compound	symmetry	method	result
trigonal AuTeCl	P-3	r2SCAN+D4	exfoliation energy 14.3 meV/Å²
NbOBr2	C2	PBE	volume 27.4 Å³/atom
monoclinic HgIn2SeS3	P2_1/m	r2SCAN+rVV10	volume 25.6 Å³/atom
CoMnO3(OH)	P21	r2SCAN+rVV10	shear modulus 148 GPa; Young's modulus 364 GPa
monoclinic NaPS3	Cc	r²SCAN	density 2.05 g/cm³; cohesive energy 3.35 eV/atom
tetragonal Ba2AlRuO6	P4/mmm	r²SCAN	energy of formation -2.52 eV/atom
tetragonal Cs2KAs	P4/mmm	PBE	net moment 0.00 μB/atom
BC	C2/m	HSE06	volume 7.7 Å³/atom